Simulation summary

When an isolated sheet of trigonal CoRe2O8 (P-3m1) (2 layers thick) is calculated with r2SCAN+rVV10, the electronic density of states near the Fermi level (within about 0.2 eV) is 0.262 states/eV per atom, the spin polarisation of the electronic states near the Fermi level is -100 % and the largest on-site spin moment is 2.706 Bohr magnetons.